Relaxed structures from a DFT study of Zn on Al's site at the As core of the 30° Shockley partial in AlAs (F-43m)

They can include metastable forms and reference structures, such as a clean host or a free molecule. Learned potentials proposed many of the starting structures, and made any amorphous part.

The defect in the dipole's cell (Al287As288Zn, charge +1), relaxed in r2SCAN:
576
Lattice="21.4726 -19.6914 0.9582 20.3661 19.6914 -0.876 0 0 16.0645" pbc="T T T"
As 12.513 9.416 -0.376
Al 14.848 10.224 -0.259
Al 28.767 10.245 -0.312
As 17.214 6.139 -0.204
As 24.181 6.134 -0.168
Al 19.534 6.949 -0.17
Al 26.486 6.959 -0.222
As 19.512 9.409 -0.189
As 26.463 9.409 -0.232
Al 21.83 10.224 -0.182
As 14.875 12.695 -0.241
As 21.834 12.682 -0.151
Al 17.21 13.506 -0.164
Al 24.149 13.501 -0.179
As 21.94 2.855 -0.083
Al 17.27 3.68 -0.134
Al 24.241 3.681 -0.105
As 17.273 15.971 -0.083
As 24.172 15.958 -0.107
Al 19.612 16.805 -0.055
Al 15.212 0.398 0.034
Al 22.062 0.4 0.044
As 12.987 -0.454 0.145
As 19.759 -0.416 0.057
Al 19.896 -2.87 0.171
Al 26.904 -2.874 0.242
Al 13.017 -2.887 0.277
As 29.339 -6.959 0.389
As 31.687 -3.608 0.387
Al 10.746 -6.29 0.465
Al 31.666 -6.107 0.481
As 10.784 -3.888 0.474
As 8.404 -7.011 0.593
Al 6.109 -2.896 0.71
Al 34.045 -2.858 0.804
As 6.142 -0.428 0.842
Al 3.911 0.443 0.946
As 41.264 -0.421 1.044
Al 38.97 0.418 1.097
As 34.247 -0.394 1.165
As 4.238 2.885 1.199
Al 6.609 3.672 1.272
As 6.657 6.139 1.372
Al 34.575 3.781 1.461
As 34.592 6.217 1.504
As 11.429 2.814 1.648
Al 9.005 6.926 1.554
Al 11.345 10.251 1.611
As 32.258 3.044 1.665
As 13.709 6.138 1.707
Al 29.947 7.019 1.66
As 29.94 9.457 1.676
As 9.633 -0.594 1.771
Al 13.722 3.669 1.776
Al 27.697 3.703 1.846
As 20.703 6.132 1.847
As 27.658 6.154 1.779
Al 23.015 6.95 1.839
Al 16.032 6.952 1.789
As 16.022 9.417 1.762
As 22.99 9.405 1.823
Al 18.348 10.227 1.816
Al 25.302 10.223 1.785
As 18.364 12.691 1.846
As 25.297 12.675 1.812
As 18.452 2.859 1.897
As 25.411 2.86 1.908
Al 20.764 3.675 1.912
Al 20.689 13.509 1.866
As 20.74 15.97 1.946
Al 23.064 16.804 1.927
As 30.123 -0.425 2.029
Al 25.552 0.407 2.031
As 16.297 -0.411 2.108
As 23.257 -0.424 2.055
Zn 11.819 0.417 2.091
Al 18.595 0.405 2.064
Al 32.265 0.675 2.106
As 18.761 -16.815 2.189
Al 21.084 -15.984 2.156
As 21.147 -13.525 2.239
As 21.08 -3.691 2.187
Al 16.427 -2.863 2.214
Al 23.393 -2.878 2.194
Al 16.541 -12.675 2.299
Al 23.474 -12.709 2.251
As 16.535 -10.227 2.328
As 23.494 -10.247 2.282
Al 18.851 -9.413 2.283
Al 25.823 -9.437 2.328
As 18.824 -6.96 2.269
As 25.814 -6.972 2.302
Al 14.18 -6.147 2.35
Al 21.139 -6.147 2.253
As 14.132 -3.697 2.311
As 28.102 -3.69 2.287
Al 30.428 -2.866 2.339
Al 28.141 -6.158 2.374
Al 9.559 -2.976 2.387
As 30.494 -10.282 2.471
Al 11.895 -9.437 2.461
As 11.881 -6.997 2.495
As 32.838 -6.954 2.518
Al 7.24 -6.202 2.612
Al 35.183 -6.175 2.717
As 7.255 -3.76 2.667
Al 7.532 0.388 2.715
As 35.24 -3.705 2.795
Al 37.598 -2.895 2.891
As 2.835 -0.423 2.964
Al 0.548 0.42 3.015
As 37.817 -0.435 3.09
Al 35.547 0.412 3.153
As 7.823 2.81 3.262
As 35.683 2.875 3.424
Al 33.437 7.015 3.533
Al 10.204 3.583 3.574
As 10.177 6.076 3.595
As 12.512 9.413 3.642
Al 31.104 3.849 3.684
As 31.105 6.268 3.665
Al 12.507 6.93 3.69
Al 28.778 10.251 3.701
As 14.931 2.849 3.822
As 28.866 2.878 3.847
As 17.207 6.13 3.812
As 24.188 6.137 3.846
Al 19.529 6.946 3.847
Al 26.492 6.968 3.792
As 19.512 9.408 3.827
As 26.47 9.419 3.783
Al 14.845 10.226 3.759
Al 21.832 10.227 3.834
As 14.869 12.697 3.78
Al 24.164 13.512 3.835
As 21.945 2.857 3.93
Al 17.255 3.667 3.882
Al 24.244 3.682 3.909
As 21.845 12.688 3.864
Al 17.204 13.504 3.856
As 17.259 15.969 3.943
As 24.218 15.975 3.907
Al 28.957 0.417 4.027
Al 19.595 16.801 3.966
As 19.799 -0.418 4.064
As 26.686 -0.428 4.074
Al 15.051 0.394 4.088
Al 22.093 0.403 4.053
As 22.222 -16.811 4.159
Al 17.627 -15.977 4.214
Al 24.56 -15.987 4.172
As 17.607 -3.693 4.216
As 24.576 -3.699 4.223
Al 19.91 -2.872 4.187
As 12.744 -0.437 4.204
As 17.676 -13.519 4.291
As 24.629 -13.526 4.262
Al 19.995 -12.698 4.256
Al 26.967 -12.718 4.328
As 20.005 -10.24 4.288
As 26.995 -10.249 4.348
Al 15.379 -9.416 4.348
Al 22.327 -9.426 4.286
As 15.355 -6.97 4.34
As 22.308 -6.967 4.269
Al 24.631 -6.159 4.296
Al 17.662 -6.145 4.279
Al 12.961 -2.859 4.316
Al 26.893 -2.88 4.263
As 13.071 -10.244 4.437
As 29.34 -6.957 4.406
As 31.699 -3.614 4.401
Al 29.33 -9.438 4.455
Al 10.689 -6.131 4.485
Al 31.671 -6.112 4.496
As 10.645 -3.652 4.492
As 8.397 -6.994 4.607
Al 6.179 -2.897 4.716
Al 34.07 -2.884 4.8
As 6.436 -0.433 4.805
Al 4.101 0.41 4.933
As 41.21 -0.425 5.079
Al 38.926 0.42 5.139
Al 32.233 0.676 5.089
As 34.375 -0.435 5.153
As 4.269 2.868 5.206
Al 6.625 3.665 5.259
As 6.664 6.134 5.377
Al 34.588 3.777 5.453
As 34.595 6.214 5.521
As 32.28 3.024 5.648
Al 9.006 6.929 5.563
Al 11.346 10.252 5.626
As 11.395 2.778 5.695
As 13.691 6.114 5.726
Al 29.944 7.024 5.695
As 29.939 9.461 5.699
Al 13.733 3.641 5.801
Al 27.693 3.706 5.844
As 27.655 6.157 5.796
Al 16.023 6.937 5.803
As 16.016 9.404 5.776
As 22.99 9.405 5.839
Al 18.345 10.22 5.831
Al 25.302 10.221 5.801
As 25.294 12.672 5.833
As 18.458 2.86 5.906
As 25.407 2.86 5.925
Al 20.768 3.676 5.925
As 20.705 6.133 5.861
Al 23.017 6.95 5.853
As 18.366 12.684 5.859
Al 20.69 13.507 5.878
Al 23.069 16.808 5.929
As 30.24 -0.385 6.018
Al 18.621 0.406 6.048
As 20.746 15.968 5.953
As 16.332 -0.421 6.059
As 23.245 -0.425 6.087
Al 25.536 0.407 6.07
As 18.751 -16.813 6.21
Al 21.077 -15.981 6.176
As 21.079 -3.692 6.209
Al 16.437 -2.873 6.214
Al 23.391 -2.879 6.214
As 21.143 -13.523 6.257
Al 16.543 -12.675 6.315
Al 23.47 -12.701 6.268
As 16.535 -10.226 6.349
As 23.494 -10.241 6.298
Al 18.851 -9.414 6.302
Al 25.824 -9.432 6.346
As 18.823 -6.961 6.29
As 25.819 -6.966 6.318
Al 21.139 -6.148 6.273
As 14.145 -3.721 6.293
As 28.118 -3.678 6.299
Al 30.445 -2.838 6.341
Al 11.688 0.374 6.265
Al 11.894 -9.443 6.445
As 11.883 -7.003 6.439
Al 14.189 -6.167 6.353
Al 28.147 -6.149 6.39
As 30.495 -10.28 6.486
As 32.837 -6.953 6.537
Al 7.238 -6.213 6.638
Al 9.546 -3.008 6.625
Al 35.178 -6.167 6.74
As 7.236 -3.77 6.719
As 35.226 -3.692 6.83
Al 37.583 -2.885 6.916
As 2.868 -0.416 6.909
Al 7.377 0.431 6.949
Al 0.575 0.42 6.987
As 37.744 -0.418 7.132
Al 35.463 0.466 7.223
As 9.554 -0.604 7.255
As 7.783 2.854 7.298
As 35.665 2.908 7.451
Al 33.432 7.021 7.548
Al 10.175 3.597 7.626
As 10.172 6.081 7.608
Al 31.105 3.77 7.683
As 31.12 6.212 7.675
Al 12.507 6.93 7.708
As 12.512 9.412 7.657
Al 28.767 10.243 7.719
As 14.963 2.854 7.843
As 17.214 6.139 7.827
Al 26.486 6.959 7.811
As 19.512 9.408 7.844
As 26.463 9.41 7.801
Al 14.847 10.222 7.773
As 14.874 12.693 7.792
As 21.94 2.855 7.947
As 28.85 2.894 7.858
Al 17.279 3.681 7.896
Al 24.242 3.681 7.927
As 24.182 6.135 7.864
Al 19.535 6.949 7.862
Al 21.831 10.224 7.85
As 21.835 12.682 7.881
Al 17.21 13.504 7.868
Al 24.15 13.501 7.853
As 17.273 15.97 7.949
As 24.173 15.958 7.926
Al 29.031 0.457 7.996
Al 19.611 16.804 7.977
As 19.765 -0.417 8.089
As 26.748 -0.417 8.075
Al 15.241 0.409 8.075
Al 22.067 0.4 8.076
As 22.232 -16.812 8.167
Al 17.623 -15.975 8.236
Al 24.57 -15.988 8.176
As 17.593 -3.69 8.236
As 24.586 -3.693 8.238
Al 19.901 -2.871 8.204
As 12.998 -0.462 8.178
As 17.675 -13.518 8.309
As 24.632 -13.527 8.269
Al 19.995 -12.698 8.274
Al 26.971 -12.727 8.337
As 20.008 -10.24 8.304
Al 22.329 -9.425 8.304
As 22.314 -6.966 8.285
Al 24.636 -6.155 8.312
Al 17.654 -6.145 8.297
Al 13.023 -2.922 8.317
Al 26.905 -2.873 8.273
As 26.996 -10.256 8.363
Al 15.37 -9.417 8.366
As 15.342 -6.967 8.363
As 29.338 -6.959 8.423
As 31.686 -3.609 8.42
As 13.051 -10.224 8.454
Al 29.329 -9.441 8.471
Al 10.748 -6.301 8.495
Al 31.666 -6.107 8.514
As 10.782 -3.894 8.502
As 8.404 -7.011 8.624
Al 6.109 -2.9 8.738
Al 34.045 -2.859 8.836
As 6.153 -0.429 8.875
Al 3.915 0.441 8.98
As 41.264 -0.421 9.076
Al 38.97 0.417 9.129
As 34.247 -0.394 9.197
As 4.239 2.884 9.232
Al 6.606 3.678 9.301
As 6.655 6.141 9.404
Al 34.575 3.781 9.494
As 34.592 6.216 9.536
Al 9.004 6.922 9.587
Al 11.345 10.248 9.643
As 11.439 2.815 9.697
As 32.258 3.044 9.697
As 13.704 6.133 9.741
Al 29.948 7.019 9.693
As 29.941 9.457 9.709
As 9.599 -0.615 9.787
Al 13.762 3.669 9.817
As 27.658 6.154 9.812
Al 16.034 6.948 9.822
As 16.019 9.413 9.794
Al 18.347 10.225 9.849
Al 25.304 10.224 9.817
As 25.3 12.678 9.845
As 18.456 2.86 9.929
As 25.411 2.86 9.94
Al 20.768 3.676 9.944
Al 27.698 3.703 9.878
As 20.704 6.133 9.879
Al 23.017 6.951 9.872
As 22.991 9.407 9.856
As 18.363 12.689 9.878
Al 20.688 13.508 9.898
As 20.74 15.969 9.978
Al 23.063 16.804 9.96
As 16.311 -0.416 10.141
As 23.26 -0.424 10.087
As 30.123 -0.424 10.061
Al 11.792 0.4 10.099
Al 18.61 0.407 10.097
Al 25.555 0.407 10.063
Al 32.265 0.674 10.141
As 18.761 -16.815 10.221
Al 21.085 -15.984 10.188
As 21.083 -3.692 10.219
Al 16.44 -2.871 10.247
Al 23.396 -2.878 10.226
As 21.146 -13.525 10.272
Al 16.542 -12.677 10.331
Al 23.473 -12.709 10.283
As 23.493 -10.247 10.314
Al 18.852 -9.416 10.315
As 18.826 -6.962 10.301
As 25.813 -6.972 10.334
Al 21.142 -6.148 10.286
As 14.143 -3.707 10.347
As 28.102 -3.689 10.319
As 16.537 -10.23 10.36
Al 25.821 -9.437 10.359
Al 14.185 -6.16 10.384
Al 28.14 -6.157 10.406
Al 9.571 -3.013 10.43
Al 30.428 -2.866 10.371
As 30.494 -10.285 10.503
Al 11.896 -9.44 10.494
As 11.882 -6.999 10.528
As 32.838 -6.956 10.55
Al 7.243 -6.202 10.645
Al 35.182 -6.176 10.75
As 7.257 -3.755 10.699
As 35.24 -3.706 10.828
Al 7.502 0.411 10.766
Al 37.598 -2.896 10.923
As 2.836 -0.423 10.995
Al 0.548 0.42 11.046
As 37.817 -0.436 11.121
Al 35.547 0.411 11.184
As 7.822 2.822 11.297
As 35.683 2.875 11.457
Al 10.198 3.58 11.648
As 10.181 6.069 11.624
Al 33.437 7.014 11.566
Al 31.104 3.849 11.716
As 31.105 6.268 11.698
Al 12.51 6.928 11.729
As 12.511 9.41 11.674
Al 28.779 10.251 11.734
As 17.208 6.131 11.845
Al 26.493 6.969 11.825
As 26.471 9.42 11.816
Al 14.845 10.224 11.792
As 14.868 12.696 11.812
As 14.941 2.853 11.867
As 28.866 2.878 11.88
Al 17.269 3.67 11.919
Al 24.246 3.683 11.942
As 24.189 6.138 11.879
Al 19.531 6.947 11.879
As 19.513 9.408 11.859
Al 21.833 10.227 11.867
As 21.846 12.689 11.896
Al 17.204 13.503 11.888
Al 24.164 13.512 11.869
As 24.218 15.975 11.939
As 21.946 2.858 11.963
As 17.259 15.968 11.975
Al 19.594 16.8 11.998
As 19.807 -0.419 12.096
As 26.686 -0.428 12.107
Al 15.08 0.402 12.116
Al 22.099 0.404 12.085
Al 28.957 0.417 12.06
As 22.222 -16.811 12.191
Al 17.627 -15.977 12.247
Al 24.56 -15.986 12.205
Al 19.915 -2.874 12.219
As 12.744 -0.425 12.233
As 17.676 -13.52 12.324
As 24.628 -13.525 12.294
Al 19.995 -12.699 12.288
As 20.005 -10.24 12.321
Al 22.327 -9.426 12.319
As 22.308 -6.967 12.303
Al 24.631 -6.159 12.329
Al 17.666 -6.149 12.311
As 17.612 -3.696 12.25
As 24.576 -3.699 12.257
Al 12.961 -2.877 12.34
Al 26.893 -2.88 12.295
Al 26.965 -12.717 12.361
As 26.994 -10.248 12.38
Al 15.381 -9.421 12.38
As 15.359 -6.975 12.374
As 29.34 -6.956 12.436
As 31.699 -3.614 12.433
As 13.071 -10.245 12.47
Al 29.329 -9.437 12.486
Al 10.692 -6.138 12.522
Al 31.67 -6.112 12.528
As 10.646 -3.654 12.537
As 8.398 -6.992 12.641
Al 6.179 -2.896 12.754
Al 34.07 -2.884 12.832
As 6.431 -0.431 12.846
Al 4.095 0.411 12.967
As 41.209 -0.425 13.109
Al 32.232 0.676 13.12
As 34.374 -0.435 13.185
Al 38.925 0.421 13.17
As 4.268 2.869 13.239
Al 6.623 3.668 13.307
As 6.664 6.136 13.408
Al 34.588 3.777 13.486
As 34.595 6.214 13.553
Al 9.006 6.931 13.595
As 11.393 2.781 13.744
As 32.28 3.024 13.68
Al 29.944 7.024 13.727
As 29.939 9.461 13.731
Al 11.346 10.253 13.659
Al 13.733 3.641 13.85
As 13.692 6.114 13.763
As 27.655 6.157 13.828
Al 16.024 6.937 13.84
As 16.017 9.404 13.809
Al 25.302 10.221 13.834
As 18.46 2.861 13.943
Al 27.693 3.706 13.876
As 20.706 6.133 13.893
Al 23.018 6.95 13.885
As 22.99 9.405 13.871
Al 18.345 10.22 13.864
As 18.366 12.684 13.891
As 25.294 12.672 13.866
Al 20.69 13.507 13.91
As 25.408 2.86 13.958
Al 20.77 3.677 13.959
As 20.745 15.968 13.985
Al 23.068 16.809 13.962
As 16.335 -0.421 14.088
As 23.245 -0.424 14.121
As 30.24 -0.385 14.051
Al 18.623 0.407 14.075
Al 25.536 0.407 14.103
As 18.751 -16.813 14.242
Al 21.076 -15.981 14.209
As 21.079 -3.692 14.243
Al 16.435 -2.874 14.243
Al 23.391 -2.879 14.247
As 21.143 -13.522 14.289
Al 16.543 -12.675 14.348
Al 23.469 -12.701 14.301
As 23.494 -10.24 14.33
Al 18.851 -9.414 14.335
As 18.823 -6.96 14.324
Al 21.139 -6.148 14.306
As 14.143 -3.718 14.321
As 28.118 -3.677 14.332
Al 11.669 0.377 14.338
As 16.535 -10.227 14.383
Al 25.824 -9.432 14.379
As 25.819 -6.966 14.351
Al 14.188 -6.164 14.381
Al 28.147 -6.149 14.422
Al 30.445 -2.838 14.374
As 30.495 -10.279 14.514
Al 11.895 -9.442 14.478
As 11.884 -7.003 14.476
As 32.837 -6.952 14.568
Al 7.237 -6.212 14.673
Al 9.541 -2.998 14.674
Al 35.178 -6.167 14.772
As 7.234 -3.771 14.753
As 35.226 -3.692 14.862
Al 37.583 -2.884 14.948
As 2.862 -0.416 14.94
Al 0.571 0.421 15.018
Al 7.38 0.434 14.992
As 37.744 -0.418 15.164
As 9.541 -0.607 15.306
Al 35.463 0.466 15.255
As 7.79 2.858 15.332
As 35.665 2.908 15.483
As 10.17 6.095 15.634
Al 33.432 7.022 15.58
Al 10.188 3.611 15.693
Al 31.105 3.771 15.715
As 31.12 6.212 15.707
Al 12.505 6.935 15.746
As 14.96 2.851 15.881
As 28.85 2.894 15.89
Al 29.031 0.457 16.028
As 26.748 -0.417 16.108
As 22.231 -16.812 16.199
Al 24.568 -15.987 16.21
Al 17.623 -15.974 16.268
As 17.675 -13.518 16.342
As 24.632 -13.527 16.301
Al 19.995 -12.697 16.307
As 20.008 -10.24 16.337
Al 22.33 -9.425 16.337
As 22.313 -6.965 16.319
Al 24.636 -6.155 16.345
Al 17.651 -6.141 16.329
As 17.588 -3.686 16.269
As 24.586 -3.693 16.271
Al 26.973 -12.728 16.373
As 26.997 -10.256 16.395
Al 15.368 -9.412 16.398
As 15.339 -6.962 16.395
As 13.051 -10.223 16.487
Al 29.33 -9.441 16.502
